DFT results

With SevenNet-l3i5 (machine-learned potential), we obtain for rhombohedral ZnSiN2 [R-3m] (uniaxial strain ∥ [1-100]: +1.5%) an elastic strain energy of 1.378 meV/atom and a tension-positive uniaxial stress of 4.568 GPa.